Calculated properties

reaction CoBr(CO)3(g) + e⁻ → Co(CO)3⁺(g) + Br(g) + 2e⁻ / B2GP-PLYP-D3(BJ)//ωB97X-D3(BJ) (remark: not checked against measurements; a ground state's spin is unsure) / thermodynamic threshold (T = 0 K): 10.23 eV
Cl-loss channel forming TiCl3(PH3)⁻ in DEA to gaseous TiCl4(PH3) / B2GP-PLYP-D3(BJ)//ωB97X-D3(BJ) (remark: not checked against measurements) / thermodynamic threshold (T = 0 K): 1.71 eV
the gas-phase dissociative ionization e⁻ + TaHF3 → TaHF2⁺ + F + 2 e⁻ / ωB97M-V//ωB97X-D3(BJ) (remark: not checked against measurements) / thermodynamic threshold (T = 0 K): 14.14 eV
gas-phase dissociative ionization e⁻ + Si(NEt2) → Si⁺ + NEt2 + 2 e⁻ / B2GP-PLYP-D3(BJ)//ωB97X-D3(BJ) (remark: not checked against measurements) / thermodynamic threshold (T = 0 K): 11.89 eV
O-loss channel forming PbO⁻ in DEA to gaseous PbO2 / B2GP-PLYP-D3(BJ)//ωB97X-D3(BJ) (remark: not checked against measurements) / thermodynamic threshold (T = 0 K): 0.83 eV
the gas-phase dissociative ionization e⁻ + GaMe(OH)2 → Ga(OH)2⁺ + CH3 + 2 e⁻ / r2SCAN-D4//ωB97X-D3(BJ) (remark: not checked against measurements) / thermodynamic threshold (T = 0 K): 10.87 eV
dissociative electron capture by gaseous NCl2 to give NCl + Cl⁻ / r2SCAN-D4//ωB97X-D3(BJ) (remark: not checked against measurements) / thermodynamic threshold (T = 0 K): -1.58 eV
dissociative electron capture by gaseous TiF2Cl to give TiFCl + F⁻ / CCSD(T)//ωB97X-D3(BJ) (remark: not checked against measurements) / thermodynamic threshold (T = 0 K): 3.04 eV
gas-phase dissociative ionization e⁻ + SiBr(NMe2) → SiBr⁺ + NMe2 + 2 e⁻ / CCSD(T)//ωB97X-D3(BJ) (remark: not checked against measurements) / thermodynamic threshold (T = 0 K): 11.31 eV
gas-phase dissociative electron attachment e⁻ + GeMe2I → GeMe2 + I⁻ / ωB97M-V//ωB97X-D3(BJ) (remark: not checked against measurements; a structure keeps a stray imaginary mode) / thermodynamic threshold (T = 0 K): -1.14 eV
gas-phase dissociative electron attachment e⁻ + Zr(NMe2)(OH)3 → Zr(NMe2)(OH)2⁻ + OH / ωB97M-V//ωB97X-D3(BJ) (remark: not checked against measurements) / thermodynamic threshold (T = 0 K): 5.18 eV
gas-phase dissociative ionization e⁻ + SiH3(SMe) → SiH3⁺ + SMe + 2 e⁻ / B2GP-PLYP-D3(BJ)//ωB97X-D3(BJ) (remark: not checked against measurements) / thermodynamic threshold (T = 0 K): 11.54 eV
gas-phase dissociative electron attachment e⁻ + MoCpBr → MoBr⁻ + Cp / r2SCAN-D4//ωB97X-D3(BJ) (remark: not checked against measurements) / thermodynamic threshold (T = 0 K): 2.25 eV
the gas-phase dissociative ionization e⁻ + SiMe2Cl → SiMeCl⁺ + CH3 + 2 e⁻ / ωB97M-V//ωB97X-D3(BJ) (remark: not checked against measurements) / thermodynamic threshold (T = 0 K): 10.85 eV
gas-phase ion-pair formation e⁻ + CH2=CMeCOOMe → CH3OC(O)CCH2⁺ (rearranged) + CH3⁻ + e⁻, parent molecule: methyl methacrylate / B2GP-PLYP-D3(BJ)//ωB97X-D3(BJ) (remark: not checked against measurements) / thermodynamic threshold (T = 0 K): 12.43 eV
gas-phase dissociative ionization e⁻ + InCpMe2 → InMe2 + Cp⁺ + 2 e⁻ / B2GP-PLYP-D3(BJ)//ωB97X-D3(BJ) (remark: not checked against measurements) / thermodynamic threshold (T = 0 K): 10.88 eV
the gas-phase ion-pair formation e⁻ + FeCpCl(CO)2 → FeCp(CO)2⁺ + Cl⁻ + e⁻ / PBE0-D3(BJ)//ωB97X-D3(BJ) (remark: not checked against measurements) / thermodynamic threshold (T = 0 K): 6.35 eV
F-loss channel forming IrH2⁻ in DEA to gaseous IrH2F / ωB97M-V//ωB97X-D3(BJ) (remark: not checked against measurements; unsure, as CCSD(T) disagrees; a ground state's spin is unsure) / thermodynamic threshold (T = 0 K): 3.33 eV
reaction SOCl2(g) + e⁻ → SCl2⁺(g) + O(g) + 2e⁻ / CCSD(T)//ωB97X-D3(BJ) (remark: not checked against measurements) / thermodynamic threshold (T = 0 K): 13.81 eV
gas-phase dissociative ionization e⁻ + AlH(nPr) → AlH + nPr⁺ (rearranged) + 2 e⁻ / B2GP-PLYP-D3(BJ)//ωB97X-D3(BJ) (remark: not checked against measurements) / thermodynamic threshold (T = 0 K): 8.94 eV
the gas-phase dissociative electron attachment e⁻ + Zr(MeCp)(OMe) → Zr(MeCp)⁻ + OCH3 / PBE0-D3(BJ)//ωB97X-D3(BJ) (remark: not checked against measurements) / thermodynamic threshold (T = 0 K): 4.33 eV
dissociative electron capture by gaseous PO2F to give PO2 + F⁻ / PBE0-D3(BJ)//ωB97X-D3(BJ) (remark: not checked against measurements) / thermodynamic threshold (T = 0 K): 1.78 eV
gas-phase DEA channel RuBr(CO)3 + e⁻ → RuBr(CO)2⁻ + CO / PBE0-D3(BJ)//ωB97X-D3(BJ) (remark: not checked against measurements) / thermodynamic threshold (T = 0 K): -1.30 eV
the gas-phase ion-pair formation e⁻ + Sn(vinyl)3 → Sn(vinyl)2⁺ + C2H3⁻ + e⁻ / r2SCAN-D4//ωB97X-D3(BJ) (remark: not checked against measurements) / thermodynamic threshold (T = 0 K): 8.92 eV
the gas-phase dissociative ionization e⁻ + Nb(NtBu)F → Nb(NtBu)⁺ + F + 2 e⁻ / r2SCAN-D4//ωB97X-D3(BJ) (remark: not checked against measurements) / thermodynamic threshold (T = 0 K): 12.47 eV
SnCl(CO) + Cl⁺ + 2e⁻ channel in the electron ionization of gas-phase SnCl2(CO) / B2GP-PLYP-D3(BJ)//ωB97X-D3(BJ) (remark: not checked against measurements) / thermodynamic threshold (T = 0 K): 16.77 eV
the gas-phase dissociative electron attachment e⁻ + TaF4(SMe) → TaF4 + SMe⁻ / ωB97M-V//ωB97X-D3(BJ) (remark: not checked against measurements) / thermodynamic threshold (T = 0 K): 1.41 eV
gas-phase dissociative ionization e⁻ + HfCp2 → HfCp⁺ + Cp + 2 e⁻ / r2SCAN-D4//ωB97X-D3(BJ) (remark: not checked against measurements; a ground state's spin is unsure) / thermodynamic threshold (T = 0 K): 10.55 eV
fragmentation of gaseous Pd(OAc) into Pd⁻ and OAc upon electron attachment / PBE0-D3(BJ)//ωB97X-D3(BJ) (remark: not checked against measurements) / thermodynamic threshold (T = 0 K): 2.22 eV
ScFCl + Cl⁺ + 2e⁻ channel in the electron ionization of gas-phase ScFCl2 / ωB97M-V//ωB97X-D3(BJ) (remark: not checked against measurements) / thermodynamic threshold (T = 0 K): 18.16 eV
dissociative ionization of gaseous Se(CF3) by electron impact yielding Se⁺ + CF3 + 2 e⁻ / ωB97M-V//ωB97X-D3(BJ) (remark: not checked against measurements) / thermodynamic threshold (T = 0 K): 12.39 eV
gas-phase dissociative electron attachment e⁻ + AsHPh → AsPh + H⁻ / ωB97M-V//ωB97X-D3(BJ) (remark: not checked against measurements) / thermodynamic threshold (T = 0 K): 2.14 eV